Task: estimate the DD-PBE0 on HSE06 geometries result for Al at the Zr position next to W at the Hf position in hafnium zirconate (Pc) (polar orthorhombic phase, Hf and Zr in alternate (001) planes, charge 0, spin 1/2, about C1 symmetry, nucleus: W with 7 O at 1.91 to 2.25 Å, part of the defect and with the most spin) (remark: transition-metal guests' couplings missed their lab check; much of the isotropic part may be the PAW potential's error; the PAW potential made test molecules' isotropic parts too large; the orbital term is left out, and may be large; the isotropic part lacks core polarization).
Answer: isotropic component of the ¹⁸³W hyperfine interaction -197 MHz